formula; case; functional; remark; quadrupole coupling C_Q of ⁶⁷Zn [MHz]
low-density a-InGaZnO4 (ρ = 4.75 g/cm³); "Zn atom (bonded to 4 O; 2.78 Å from the defect) at an O vacancy (charge 0; the missing O was bonded to 1 Ga and 2 Zn; nearest metals Ga at 1.5 Å, Zn at 1.7 Å, Zn at 2.8 Å, In at 3.1 Å and Ga at 3.6 Å)"; LAK on r2SCAN geometries; "such values missed their lab check; a learned potential made the glass"; 27.3